DFT results

| crystal | functional | remark | ΔH‡ (298 K, singlet path, vs. separated reactants) [kJ mol⁻¹] |
|---|---|---|---|
| protolytic elimination of CH₃OH from Si(OCH₃)₃(OH) + H₂O to form Si(OCH₃)₂(OH)₂ in the gas phase | r2SCAN-D4//ωB97X-D3(BJ) | the same calculation in ωB97M-V missed its lab check on activation energies | 69.3 |